Computed values

RPBE//rev-vdW-DF2 run on reaction Ru(acac)3(g) + BH3(g) → Ru(s) + BH2OC(CH3)(CHC(CH3)(O))(g) + 1/5 CHCCHCO(g) + 2.433 CH3CHCH2(g) + 19/10 CO2(g), acac: acetylacetonate (remark: this method missed its lab check, putting depositions too far uphill) finished: ΔE_rxn (electronic) = -2.34 eV, free energy change of the reaction at 200 °C, 1 bar of each gas = -5.26 eV, free energy change of the reaction at 300 °C, 1 bar of each gas = -5.84 eV, free energy change of the reaction at 400 °C, 1 bar of each gas = -6.41 eV
r²SCAN molecular dynamics run on fluorinated monoclinic HfO2(001), with 7.6 bridging F per nm², then modified (O replaced by 2 F: 0.9 per nm²), recoil ejection of HfF4 from the surface, kick along the outward normal to the group HfF4 as a whole with ligands that it shared with its neighbours, which has 3 Hf-O and 3 F-Hf bonds to the surface and whose Hf lies 1.70 Å below the highest atom, 1.06 nm² cell at 0 K, one trajectory after a recoil of 12.74 eV (remark: may be off, as the trajectory didn't conserve energy well) finished: vertical displacement of HfF4 at 16.79 fs = 0.51 Å, vertical displacement of HfF4 at 37.59 fs = 1.05 Å, vertical displacement of HfF4 at 58.58 fs = 1.52 Å, vertical displacement of HfF4 at 85.58 fs = 2.01 Å, vertical displacement of HfF4 at 117.35 fs = 2.50 Å, vertical displacement of HfF4 at 154.68 fs = 3.02 Å
rev-vdW-DF2//r²SCAN+rVV10 run on Ge(111) with a single hydrogen atom chemisorbed on each first-layer germanium atom, etch step (*Ge)SiHCl2 + HCl(g) → *GeH + SiHCl3(g) (HCl breaking the last Si-Ge back bond), 1.25 nm² cell (remark: not checked against measurements) finished: energy change on adsorption of the intact reactant (negative if bound) = -0.21 eV, relative energy of the separated products (separated reactants = 0) = -0.36 eV, energy of reaction from infinitely separated reactants to surface-bound products prior to desorption = -0.62 eV, desorption energy E_des of the volatile product = 0.27 eV
HSE06 + one-dimensional multiphonon theory run on wurtzite ZnO, arsenic replacing zinc (AsZn), net spin 0 μB at charge +3 and 1 μB at charge +2 (remark: one charge is never the lowest (negative U); from an extrapolated curve; near or past the s-wave limit, so it only shows fast capture; such values missed their lab check badly, and real capture can be far faster) finished: electron trapping cross-section at 300 K, direct multiphonon mechanism, trap charge +3 before capture = 5.8e-13 cm², electron trapping cross-section at 150 K, direct multiphonon mechanism, trap charge +3 before capture = 2.9e-13 cm², electron trapping cross-section at 450 K, direct multiphonon mechanism, trap charge +3 before capture = 9.3e-13 cm², electron trapping coefficient at 300 K via direct multiphonon emission, trap charge state +3 prior to capture = 1.4e-05 cm³/s, Eσ for electron capture near 300 K, initial charge state q = +3 = 0.03 eV
rev-vdW-DF2 run on hydroxyl-terminated hexagonal La2O3(0001) with a surface OH density of 10.0 nm⁻², band of the O-H stretch of weakly hydrogen-bonded OH bonded to three La (the higher in wavenumber of 2 such; 2 modes per cell) at the reacting site before the step O-H* + HfCl4 → O-HfCl3* + HCl, 1.2 nm² cell (remark: not checked against measurements; one of several forms of this termination) finished: per-cell infrared absorption intensity for light polarized normal to the surface = 10 km/mol
RPBE//rev-vdW-DF2 run on dissociation of adsorbed CH3CH2OH into adsorbed CH3CHOH and H on CO-precovered Mo(110) (10.7 CO per nm²), 1.12 nm² cell (remark: it binds differently on the clean surface) finished: ΔETS relative to the clean surface (gas-phase reference for both) = 2.15 eV
PBEsol run on a single Fe adatom on diamond(111), with one H on each top C atom (remark: the same calculation in r2SCAN+rVV10 missed its lab check on metal adatoms) finished: atomic adsorption energy with respect to the isolated atom (negative means binding) = -0.264 eV
transition-state theory on r²SCAN+rVV10 run on H-saturated 4H-SiC(0001) surface, one H per top Si, reaction Si-H* + AlMe3 → Si-AlMe2* + CH4 (ligand exchange on a hydrogen-ended surface), 0.98 nm² cell (remark: not checked against measurements; on the hexagonally stacked one of this polytype's two terraces) finished: base-10 logarithm of the forward reaction rate (s⁻¹ per vacant site) for the gaseous reactant at 1 Torr and 100 °C = -17.1, base-10 logarithm of the forward reaction rate (s⁻¹ per vacant site) for the gaseous reactant at 1 Torr and 200 °C = -13.6, base-10 logarithm of the forward reaction rate (s⁻¹ per vacant site) for the gaseous reactant at 1 Torr and 300 °C = -11.3, base-10 logarithm of the forward reaction rate (s⁻¹ per vacant site) for the gaseous reactant at 1 Torr and 400 °C = -9.6, log10 of the rate constant (s⁻¹) for reaction from the adsorbed state at 100 °C = -9.4, log10 of the rate constant (s⁻¹) for reaction from the adsorbed state at 200 °C = -5.0